DFT results

CaCoNiGe2 in I-4m2 | PBEsol | atomic volume: 15.9 Å^3/atom
TaRuCu3Pt in Cm, Cm-type order, 33% pairs of dissimilar atoms | PBEsol | atomic volume: 13.4 Å^3/atom
Hf2ZrTiO8 in P-42m, ε_biax = +0.5% in the (001) plane | r²SCAN | atomic volume: 10.8 Å^3/atom
Ba2Al2O5 in P4/mmm, pressurized to 5 GPa | rigid-ion Morse (force field) | atomic volume: 12.9 Å^3/atom